Simulation summary

According to r2SCAN+U, La2FeCrO6 in P21/c has an enthalpy of formation of -3.01 eV atom⁻¹.
At the r2SCAN level, the K3O4V (101) surface in I-42m (remark: perhaps lowered by a distortion) shows a specific surface energy of 0.26 J/m^2.